First-principles data

Formula	Space group	Method	Computed electronic band gap [eV]	experiment
InGaZnO4	R3m	HSE06	2.97	InGaZnO4 (R-3m): band gap 3.5 eV (single crystal)